Compound, System, Method, Remark, Result
2×1-reconstructed Si(100) with each dimer atom terminated by one H, "reaction Si-H* + MoCl5 → Si-Cl* + MoHCl4 (ligand's swap with surface hydrogen), slab model with a 1.18 nm² lateral cell", r2SCAN+rVV10, -, formed Si-Cl bond length in the final state (FS) 2.08 angstrom
"2×1-reconstructed Si₀.₅Ge₀.₅(100) surface, one H per dimer atom", "etch step (*Ge)(*GeH)(*Si)SiH + Cl2(g) → (*Ge)(*Si)SiHCl + *GeHCl (Cl2 breaking the Si-Ge dimer bond), initial bond lengths at one Si site: Si–H 1.49 Å, Si–Si 2.36 Å, Si–Ge 2.40 and 2.45 Å, cell area 1.22 nm²", r2SCAN+rVV10, one random arrangement of the alloy, "d_Si-Cl (new bond, product) 2.06 angstrom; d_Ge-Cl (new bond, product) 2.18 angstrom"
amorphous SiO2 with 4.1 OH per nm², "etch step (*O)3SiCl + Cl2(g) → (*O)2SiCl2 + *OCl (Cl2 breaking the Si-O back bond), at the Si that starts bonded to O at 1.61, O at 1.63, O at 1.64 and Cl at 2.01 Å, whose 1.64 Å bond breaks, 1.45 nm² cell", r2SCAN+rVV10, "one patch of a glass that a learned potential made; one site of one small amorphous model; the surface is metastable, as it has a lower form", equilibrium length of the product's new Si-Cl bond 2.02 angstrom; equilibrium length of the product's new O-Cl bond 1.69 angstrom
β-Si3N4(0001) with 6.0 F and 6.0 NH per nm², "etch step (*N)2(*NH)SiF + HCl(g) → (*N)2SiClF···*NH2 (HCl adding across the Si-N back bond (to *NH)), 1.50 nm² cell", r2SCAN+rVV10, -, equilibrium length of the product's new Si-Cl bond 2.23 angstrom; equilibrium length of the product's new N-H bond 1.03 angstrom
"Si₂N₂O (amorphous, surface groups per nm²: 1.7 NH₂, 3.4 OH, 3.4 NH)", "etch step (*NH)2(*O)SiF + HCl(g) → (*NH)(*O)SiClF + *NH2 (HCl breaking the Si-N back bond), starting coordination of the Si site: 1 F at 1.59 Å + 1 O at 1.64 Å + 2 N at 1.69, 1.71 Å, scissile bond 1.71 Å, A_cell = 1.18 nm²", r2SCAN+rVV10, "its edge-sharing tetrahedra may be unusually reactive; one patch of a glass that a learned potential made; one site of one small amorphous model; the surface is metastable, as it has a lower form", equilibrium length of the product's new Si-Cl bond 2.05 angstrom; equilibrium length of the product's new N-H bond 1.01 angstrom